At the r2SCAN + Boltzmann transport with a constant mean free path level, CoB (cobalt monoboride) (Pnma, No. 62) (r2SCAN-optimized geometry with lattice parameters b < c < a) (remark: this method missed its lab check; it has a gap, or nearly one, in some functional, so may be no metal; the bands' parts of the mean Hall coefficient nearly cancel, so unequal scattering could change even its sign) shows a low-field ordinary Hall constant at 295 K for a field applied along the a direction (positive if hole-like) of -12.6 ×10⁻¹⁰ m³/C, an ordinary RH (B ∥ b, B → 0, 295 K) of -29.3 ×10⁻¹⁰ m³/C, a RH (ordinary, B → 0, B ∥ c, T = 295 K, negative if electron-like) of 34.0 ×10⁻¹⁰ m³/C and a low-field ordinary Hall constant at 295 K, averaged over field directions (positive if hole-like) of -2.63 ×10⁻¹⁰ m³/C. At the HSE06 + Boltzmann transport with a constant mean free path level, ScOs2 (P63/mmc) (r2SCAN structure) (remark: the same calculation in r2SCAN missed its lab check; a component's sign depends on the scattering that is assumed; so anisotropic that a polycrystal's value can lie far from the mean) shows a low-field ordinary Hall constant at 295 K for a field applied along the a direction (positive if hole-like) of 1.05 ×10⁻¹⁰ m³/C, a RH (ordinary, B → 0, B ∥ c, T = 295 K, negative if electron-like) of -1.18 ×10⁻¹⁰ m³/C and a low-field ordinary Hall constant at 295 K, averaged over field directions (positive if hole-like) of 0.309 ×10⁻¹⁰ m³/C. At the r2SCAN + SOC + Boltzmann transport with a constant mean free path level, OsSi₂ (osmium disilicide) (C2/m, No. 12) (r2SCAN-optimized geometry with lattice parameters b < c < a) (remark: the same calculation in r2SCAN missed its lab check; it has a gap, or nearly one, in some functional, so may be no metal; a component's sign depends on the scattering that is assumed; so anisotropic that a polycrystal's value can lie far from the mean) shows a low-field ordinary Hall constant at 295 K, averaged over field directions (positive if hole-like) of -5.76 ×10⁻¹⁰ m³/C. At the r2SCAN + SOC + Boltzmann transport with a constant mean free path level, L12 Ni₃Sn (at the r2SCAN equilibrium geometry) (remark: the same calculation in r2SCAN missed its lab check; the mean Hall coefficient's sign depends on the scattering that is assumed) shows a low-field Hall coefficient R0 at T = 295 K of 5.28 ×10⁻¹⁰ m³/C. According to r2SCAN + SOC + Boltzmann transport with a constant relaxation time, C54 titanium digermanide (r2SCAN-optimized geometry with lattice parameters a < b < c) (remark: the same calculation in r2SCAN missed its lab check on Hall coefficients for a constant mean free path; the mean Hall coefficient's sign depends on the scattering that is assumed) has a low-field ordinary Hall constant at 295 K for a field applied along the a direction (positive if hole-like) of -0.848 ×10⁻¹⁰ m³/C, an ordinary RH (B ∥ b, B → 0, 295 K) of -1.27 ×10⁻¹⁰ m³/C, a RH (ordinary, B → 0, B ∥ c, T = 295 K, negative if electron-like) of -1.26 ×10⁻¹⁰ m³/C and a low-field ordinary Hall constant at 295 K, averaged over field directions (positive if hole-like) of -1.13 ×10⁻¹⁰ m³/C. At the HSE06 + Boltzmann transport with a constant relaxation time level, Na₅Sn₂ (R3̄m, No. 166) (at the r2SCAN equilibrium geometry) (remark: the same calculation in r2SCAN missed its lab check on Hall coefficients for a constant mean free path; a component's sign depends on the scattering that is assumed) shows a low-field ordinary Hall constant at 295 K for a field applied along the a direction (positive if hole-like) of 14.7 ×10⁻¹⁰ m³/C, a RH (ordinary, B → 0, B ∥ c, T = 295 K, negative if electron-like) of 2.63 ×10⁻¹⁰ m³/C and a low-field ordinary Hall constant at 295 K, averaged over field directions (positive if hole-like) of 10.7 ×10⁻¹⁰ m³/C. At the r2SCAN + Boltzmann transport with a constant relaxation time level, TaRuTe₄ (Pmn2₁, No. 31) (r2SCAN-optimized geometry with lattice parameters a < b < c) (remark: this method missed its lab check on Hall coefficients for a constant mean free path; without dispersion, so weakly bound layers or chains may lie too far apart; a component's sign depends on the scattering that is assumed; so anisotropic that a polycrystal's value can lie far from the mean) shows a low-field ordinary Hall constant at 295 K for a field applied along the a direction (positive if hole-like) of 66.8 ×10⁻¹⁰ m³/C, an ordinary RH (B ∥ b, B → 0, 295 K) of 16.9 ×10⁻¹⁰ m³/C, a RH (ordinary, B → 0, B ∥ c, T = 295 K, negative if electron-like) of 0.853 ×10⁻¹⁰ m³/C and a low-field ordinary Hall constant at 295 K, averaged over field directions (positive if hole-like) of 28.2 ×10⁻¹⁰ m³/C. According to PBEsol + Boltzmann transport with a constant relaxation time, pyrite-type rhodium diselenide (Pa3̄, No. 205) (at the r2SCAN equilibrium geometry) (remark: the same calculation in r2SCAN missed its lab check on Hall coefficients for a constant mean free path) has a low-field Hall coefficient R0 at T = 295 K of -2.27 ×10⁻¹⁰ m³/C. According to HSE06 + Boltzmann transport with a constant relaxation time, CaPtAs (I4₁md, No. 109) (at the r2SCAN equilibrium geometry) (remark: the same calculation in r2SCAN missed its lab check on Hall coefficients for a constant mean free path; a component's sign depends on the scattering that is assumed; so anisotropic that a polycrystal's value can lie far from the mean) has a low-field ordinary Hall constant at 295 K for a field applied along the a direction (positive if hole-like) of 5.67 ×10⁻¹⁰ m³/C, a RH (ordinary, B → 0, B ∥ c, T = 295 K, negative if electron-like) of -0.174 ×10⁻¹⁰ m³/C and a low-field ordinary Hall constant at 295 K, averaged over field directions (positive if hole-like) of 3.72 ×10⁻¹⁰ m³/C. At the LAK + Boltzmann transport with a constant relaxation time level, Ta₃Al₂C (P4₁32, No. 213) (at the r2SCAN equilibrium geometry) (remark: the same calculation in r2SCAN missed its lab check on Hall coefficients for a constant mean free path) shows a low-field Hall coefficient R0 at T = 295 K of -5.80 ×10⁻¹⁰ m³/C. At the PBEsol + Boltzmann transport with a constant relaxation time level, PtPb₃Bi (P4₂/mnm, No. 136) (at the r2SCAN equilibrium geometry) (remark: the same calculation in r2SCAN missed its lab check on Hall coefficients for a constant mean free path; without dispersion, so weakly bound layers or chains may lie too far apart; the mean Hall coefficient's sign depends on the scattering that is assumed) shows a low-field ordinary Hall constant at 295 K for a field applied along the a direction (positive if hole-like) of -0.722 ×10⁻¹⁰ m³/C, a RH (ordinary, B → 0, B ∥ c, T = 295 K, negative if electron-like) of -3.48 ×10⁻¹⁰ m³/C and a low-field ordinary Hall constant at 295 K, averaged over field directions (positive if hole-like) of -1.64 ×10⁻¹⁰ m³/C. According to HSE06 + Boltzmann transport with a constant relaxation time, Ba₃Sn₅ (Cmcm, No. 63) (DFT-r2SCAN optimised structure, b0 < a0 < c0) (remark: the same calculation in r2SCAN missed its lab check on Hall coefficients for a constant mean free path) has a low-field ordinary Hall constant at 295 K for a field applied along the a direction (positive if hole-like) of 8.89 ×10⁻¹⁰ m³/C, an ordinary RH (B ∥ b, B → 0, 295 K) of 12.8 ×10⁻¹⁰ m³/C, a RH (ordinary, B → 0, B ∥ c, T = 295 K, negative if electron-like) of -3.95 ×10⁻¹⁰ m³/C and a low-field ordinary Hall constant at 295 K, averaged over field directions (positive if hole-like) of 5.91 ×10⁻¹⁰ m³/C. According to r2SCAN + SOC + Boltzmann transport with a constant mean free path, YCuAs2 (P4/nmm) (r2SCAN structure) (remark: the same calculation in r2SCAN missed its lab check; the mean Hall coefficient's sign depends on the scattering that is assumed; so anisotropic that a polycrystal's value can lie far from the mean; numerically unsure, as it hardly conducts in one direction) has a low-field ordinary Hall constant at 295 K for a field applied along the a direction (positive if hole-like) of 0.145 ×10⁻¹⁰ m³/C, a RH (ordinary, B → 0, B ∥ c, T = 295 K, negative if electron-like) of 2.34 ×10⁻¹⁰ m³/C and a low-field ordinary Hall constant at 295 K, averaged over field directions (positive if hole-like) of 0.878 ×10⁻¹⁰ m³/C. At the PBEsol + Boltzmann transport with a constant mean free path level, BaZn₂ (C2/c, No. 15) (DFT structure at the r2SCAN level, a axis longest and c shortest) (remark: the same calculation in r2SCAN missed its lab check; in the main functional it relaxed into a higher symmetry; the mean Hall coefficient's sign depends on the scattering that is assumed) shows a low-field ordinary Hall constant at 295 K, averaged over field directions (positive if hole-like) of -1.79 ×10⁻¹⁰ m³/C. According to HSE06 + Boltzmann transport with a constant relaxation time, Ba3Al2Sn2 (Immm) (r2SCAN structure, axes a < b < c) (remark: the same calculation in r2SCAN missed its lab check on Hall coefficients for a constant mean free path; the mean Hall coefficient's sign depends on the scattering that is assumed; so anisotropic that a polycrystal's value can lie far from the mean) has a low-field ordinary Hall constant at 295 K for a field applied along the a direction (positive if hole-like) of 25.5 ×10⁻¹⁰ m³/C, an ordinary RH (B ∥ b, B → 0, 295 K) of -13.7 ×10⁻¹⁰ m³/C, a RH (ordinary, B → 0, B ∥ c, T = 295 K, negative if electron-like) of 7.45 ×10⁻¹⁰ m³/C and a low-field ordinary Hall constant at 295 K, averaged over field directions (positive if hole-like) of 6.40 ×10⁻¹⁰ m³/C. At the PBEsol + Boltzmann transport with a constant relaxation time level, BaAu (Pnma) (r2SCAN structure, axes b < c < a) (remark: the same calculation in r2SCAN missed its lab check on Hall coefficients for a constant mean free path; the mean Hall coefficient's sign depends on the scattering that is assumed) shows a low-field ordinary Hall constant at 295 K for a field applied along the a direction (positive if hole-like) of 3.02 ×10⁻¹⁰ m³/C, an ordinary RH (B ∥ b, B → 0, 295 K) of -3.14 ×10⁻¹⁰ m³/C, a RH (ordinary, B → 0, B ∥ c, T = 295 K, negative if electron-like) of 10.8 ×10⁻¹⁰ m³/C and a low-field ordinary Hall constant at 295 K, averaged over field directions (positive if hole-like) of 3.56 ×10⁻¹⁰ m³/C. According to r2SCAN + SOC + Boltzmann transport with a constant mean free path, 1T-Nb₂CS₂ (at the r2SCAN equilibrium geometry) (remark: the same calculation in r2SCAN missed its lab check; without dispersion, so weakly bound layers or chains may lie too far apart; so anisotropic that a polycrystal's value can lie far from the mean; numerically unsure, as it hardly conducts in one direction) has a low-field ordinary Hall constant at 295 K for a field applied along the a direction (positive if hole-like) of -3.49 ×10⁻¹⁰ m³/C, a RH (ordinary, B → 0, B ∥ c, T = 295 K, negative if electron-like) of -6.23 ×10⁻¹⁰ m³/C and a low-field ordinary Hall constant at 295 K, averaged over field directions (positive if hole-like) of -4.41 ×10⁻¹⁰ m³/C. According to PBEsol + Boltzmann transport with a constant mean free path, B1 scandium phosphide (at the r2SCAN equilibrium geometry) (remark: the same calculation in r2SCAN missed its lab check; the mean Hall coefficient's sign depends on the scattering that is assumed) has a low-field Hall coefficient R0 at T = 295 K of -4.25 ×10⁻¹⁰ m³/C. According to PBEsol + Boltzmann transport with a constant mean free path, La₇Ir₃ (P6₃mc, No. 186) (at the r2SCAN equilibrium geometry) (remark: the same calculation in r2SCAN missed its lab check) has a low-field ordinary Hall constant at 295 K for a field applied along the a direction (positive if hole-like) of 4.79 ×10⁻¹⁰ m³/C, a RH (ordinary, B → 0, B ∥ c, T = 295 K, negative if electron-like) of 2.38 ×10⁻¹⁰ m³/C and a low-field ordinary Hall constant at 295 K, averaged over field directions (positive if hole-like) of 3.99 ×10⁻¹⁰ m³/C. According to r2SCAN + Boltzmann transport with electron-phonon scattering, Li2AgIn (F-43m) (remark: this method missed its lab check on Hall coefficients for a constant mean free path) has a low-field Hall coefficient R0 at T = 295 K of 1.46 ×10⁻¹⁰ m³/C and a 295 K carrier Hall mobility (phonon scattering only) of 19 cm² V⁻¹ s⁻¹. At the r2SCAN + SOC + Boltzmann transport with a constant relaxation time level, Ca₄Ni₄Ge₃ (Cmcm, No. 63) (r2SCAN-optimized geometry with lattice parameters a < b < c) (remark: the same calculation in r2SCAN missed its lab check on Hall coefficients for a constant mean free path; so anisotropic that a polycrystal's value can lie far from the mean) shows a low-field ordinary Hall constant at 295 K for a field applied along the a direction (positive if hole-like) of -15.3 ×10⁻¹⁰ m³/C, an ordinary RH (B ∥ b, B → 0, 295 K) of 1.95 ×10⁻¹⁰ m³/C, a RH (ordinary, B → 0, B ∥ c, T = 295 K, negative if electron-like) of 0.982 ×10⁻¹⁰ m³/C and a low-field ordinary Hall constant at 295 K, averaged over field directions (positive if hole-like) of -4.12 ×10⁻¹⁰ m³/C. According to r2SCAN + SOC + Boltzmann transport with a constant relaxation time, RhSn (P2₁3, No. 198) (at the r2SCAN equilibrium geometry) (remark: the same calculation in r2SCAN missed its lab check on Hall coefficients for a constant mean free path; the mean Hall coefficient's sign depends on the scattering that is assumed) has a low-field Hall coefficient R0 at T = 295 K of 11.5 ×10⁻¹⁰ m³/C. At the r2SCAN + Boltzmann transport with a constant relaxation time level, BaRh₃Pb₆ (Cmcm, No. 63) (r²SCAN meta-GGA geometry, axes labelled b, a, c from longest to shortest) (remark: this method missed its lab check on Hall coefficients for a constant mean free path; the mean Hall coefficient's sign depends on the scattering that is assumed; so anisotropic that a polycrystal's value can lie far from the mean) shows a low-field ordinary Hall constant at 295 K for a field applied along the a direction (positive if hole-like) of 3.11 ×10⁻¹⁰ m³/C, an ordinary RH (B ∥ b, B → 0, 295 K) of 4.42 ×10⁻¹⁰ m³/C, a RH (ordinary, B → 0, B ∥ c, T = 295 K, negative if electron-like) of 4.22 ×10⁻¹⁰ m³/C and a low-field ordinary Hall constant at 295 K, averaged over field directions (positive if hole-like) of 3.92 ×10⁻¹⁰ m³/C. At the PBEsol + Boltzmann transport with a constant relaxation time level, ZrReSi (P-62m) (r2SCAN structure) (remark: the same calculation in r2SCAN missed its lab check on Hall coefficients for a constant mean free path; so anisotropic that a polycrystal's value can lie far from the mean) shows a low-field ordinary Hall constant at 295 K for a field applied along the a direction (positive if hole-like) of 5.17 ×10⁻¹⁰ m³/C, a RH (ordinary, B → 0, B ∥ c, T = 295 K, negative if electron-like) of 24.6 ×10⁻¹⁰ m³/C and a low-field ordinary Hall constant at 295 K, averaged over field directions (positive if hole-like) of 11.7 ×10⁻¹⁰ m³/C. According to HSE06 + Boltzmann transport with a constant mean free path, SrMg (Pm-3m) (r2SCAN structure) (remark: the same calculation in r2SCAN missed its lab check) has a low-field Hall coefficient R0 at T = 295 K of 1.05 ×10⁻¹⁰ m³/C. According to LAK + Boltzmann transport with a constant mean free path, Li₂PdGa (F4̄3m, No. 216) (at the r2SCAN equilibrium geometry) (remark: the same calculation in r2SCAN missed its lab check; the mean Hall coefficient's sign depends on the scattering that is assumed) has a low-field Hall coefficient R0 at T = 295 K of -0.045 ×10⁻¹⁰ m³/C. At the r2SCAN + Boltzmann transport with a constant relaxation time level, K₃Au₅Pb (Imma, No. 74) (structure optimized with r2SCAN, axes chosen so that b > c > a) (remark: this method missed its lab check on Hall coefficients for a constant mean free path; a component's sign depends on the scattering that is assumed; so anisotropic that a polycrystal's value can lie far from the mean) shows a low-field ordinary Hall constant at 295 K for a field applied along the a direction (positive if hole-like) of -49.2 ×10⁻¹⁰ m³/C, an ordinary RH (B ∥ b, B → 0, 295 K) of 5.08 ×10⁻¹⁰ m³/C, a RH (ordinary, B → 0, B ∥ c, T = 295 K, negative if electron-like) of -16.9 ×10⁻¹⁰ m³/C and a low-field ordinary Hall constant at 295 K, averaged over field directions (positive if hole-like) of -20.4 ×10⁻¹⁰ m³/C. According to PBEsol + Boltzmann transport with a constant mean free path, BaCdGe (P63/mmc) (r2SCAN structure) (remark: the same calculation in r2SCAN missed its lab check; the mean Hall coefficient's sign depends on the scattering that is assumed; so anisotropic that a polycrystal's value can lie far from the mean) has a low-field ordinary Hall constant at 295 K for a field applied along the a direction (positive if hole-like) of -44.8 ×10⁻¹⁰ m³/C, a RH (ordinary, B → 0, B ∥ c, T = 295 K, negative if electron-like) of 13.7 ×10⁻¹⁰ m³/C and a low-field ordinary Hall constant at 295 K, averaged over field directions (positive if hole-like) of -25.3 ×10⁻¹⁰ m³/C. According to LAK + Boltzmann transport with a constant relaxation time, Y₆Pt₁₃Al₄ (Im3̄m, No. 229) (at the r2SCAN equilibrium geometry) (remark: the same calculation in r2SCAN missed its lab check on Hall coefficients for a constant mean free path) has a low-field Hall coefficient R0 at T = 295 K of 1.02 ×10⁻¹⁰ m³/C. According to r2SCAN + Boltzmann transport with a constant relaxation time, Hf₂CuGe₄ (Cmcm, No. 63) (r²SCAN meta-GGA geometry, axes labelled b, a, c from longest to shortest) (remark: this method missed its lab check on Hall coefficients for a constant mean free path; a component's sign depends on the scattering that is assumed; so anisotropic that a polycrystal's value can lie far from the mean) has a low-field ordinary Hall constant at 295 K for a field applied along the a direction (positive if hole-like) of 10.2 ×10⁻¹⁰ m³/C, an ordinary RH (B ∥ b, B → 0, 295 K) of -0.739 ×10⁻¹⁰ m³/C, a RH (ordinary, B → 0, B ∥ c, T = 295 K, negative if electron-like) of 8.16 ×10⁻¹⁰ m³/C and a low-field ordinary Hall constant at 295 K, averaged over field directions (positive if hole-like) of 5.87 ×10⁻¹⁰ m³/C. According to r2SCAN + SOC + Boltzmann transport with a constant relaxation time, Lu₃Pd₄ (R3̄, No. 148) (at the r2SCAN equilibrium geometry) (remark: the same calculation in r2SCAN missed its lab check on Hall coefficients for a constant mean free path; the mean Hall coefficient's sign depends on the scattering that is assumed) has a low-field ordinary Hall constant at 295 K for a field applied along the a direction (positive if hole-like) of -1.11 ×10⁻¹⁰ m³/C, a RH (ordinary, B → 0, B ∥ c, T = 295 K, negative if electron-like) of -1.45 ×10⁻¹⁰ m³/C and a low-field ordinary Hall constant at 295 K, averaged over field directions (positive if hole-like) of -1.22 ×10⁻¹⁰ m³/C. At the r2SCAN + Boltzmann transport with a constant mean free path level, ZrRhSn (P-62m) (r2SCAN structure) (remark: this method missed its lab check; so anisotropic that a polycrystal's value can lie far from the mean) shows a low-field ordinary Hall constant at 295 K for a field applied along the a direction (positive if hole-like) of 15.5 ×10⁻¹⁰ m³/C, a RH (ordinary, B → 0, B ∥ c, T = 295 K, negative if electron-like) of 35.9 ×10⁻¹⁰ m³/C and a low-field ordinary Hall constant at 295 K, averaged over field directions (positive if hole-like) of 22.3 ×10⁻¹⁰ m³/C.